First-principles data

Q: What does r2SCAN ΔSCF on r2SCAN+rVV10 geometries give for a surface O atom (bonded to Si, and to Si of the adsorbate; 0.1 Å above the adsorbate-free surface's top heavy atom) beside the adsorbed product of the step O-SiH(NMe2)2* + H → O-Si(NMe2)2* + H2 (earlier: SiH(NMe2)3 binds at O-H and loses NMe2 as HNMe2) on SiO₂(101) (α-cristobalite, single SiOH: 4.9 nm⁻²) (areal coverage of 0.61 per square nanometer) (remark: its lab check passed, but had no case like this; the product may have lower forms)?
A: The EB(O 1s) (adsorbate-free surface E_vac = 0, calibrated to one experimental line) is 537.66 eV, the EB(O 1s) − EB(substrate O 1s) is -0.31 eV, the O 1s CLS in the initial-state approximation, relative to the substrate peak is -0.09 eV and the final-state (screening) contribution to the O 1s binding energy shift from the substrate line is -0.22 eV.